low-density amorphous InGaZnO4 (4.75 g/cm³), Zn atom (neighbours O at 1.93, 1.95, 2.01 and 2.03 Å; nearest metal Zn at 2.81 Å; 2.49 Å from the defect) at an O vacancy (charge +1; the missing O was bonded to 2 In and 1 Ga; nearest metals In at 1.6 Å, Ga at 1.9 Å, Zn at 2.5 Å, In at 2.8 Å and Ga at 3.0 Å) by HSE06 on r²SCAN geometries (remark: not checked against measurements; a learned potential made the glass; the isotropic part lacks core polarization; this form is never the stable one in HSE06) → ⁶⁷Zn isotropic hyperfine parameter A_iso -12.5 MHz, principal ⁶⁷Zn hyperfine coupling constant of smallest magnitude -10.6 MHz, zinc-67 principal hyperfine parameter A of intermediate magnitude -12.5 MHz, largest-magnitude principal value of the ⁶⁷Zn hyperfine tensor -14.4 MHz